Crystal	Symmetry	Case	Method	Remark	Result
Hf5S2Se6Te2	P3m1, trigonal	As atom occupying a Te lattice site (site 1 of 2), 1 out of 6	LDA	doubtful: it includes the strain energy of another functional's geometry	energy of substitution 1.0 eV
AlGa3As2Sb2	P1, triclinic	Ge atom occupying a Ga lattice site (site 2 of 3), 1 out of 12	HSE06	-	theoretical energy gap between occupied and unoccupied states 0.000 eV